First-principles data

[DFT (LDA)] body-centered cubic Ti (remark: doubtful: it includes the strain energy of another functional's geometry): E − E_hcp = 88.98 meV/atom